Calculations on the point defect Se(Br) in H4CoO2Br2 [C2/m] (substitution level 1/6) with PBEsol yield a lattice constant a of 8.809 Å, a lattice constant b of 8.242 Å, a lattice constant c of 3.659 Å, a mean distance from the doped site to its 2 nearest neighbours of 2.299 Å and a change in volume per atom of -3.066 %. Calculations on Y2Se3 [Fddd] with HSE06 yield a lattice constant a of 8.240 Å, a lattice constant b of 11.52 Å, a lattice constant c of 24.48 Å, a density of 4.740 g/cm³, a mean distance to the nearest neighbour of 2.846 Å and a shortest distance between two atoms of 2.840 Å. When it is measured, the density is 5.13 g/cm³.